Computed values

Within vdW-DF2, a neutral Hg vacancy (site 2 of 3) in Hg3Zn3SeTe5 (Pm) (24-atom cell, from the pure elements) is found to have a formation energy of 0.91 eV.
A neutral W vacancy (next to 12 Co, 1 Nb and 3 Ta) in TaNbW2Co8 (P3m1) (36-atom cell, from the pure elements) was studied in SevenNet-0 (machine-learned potential), where its formation energy equals 2.67 eV.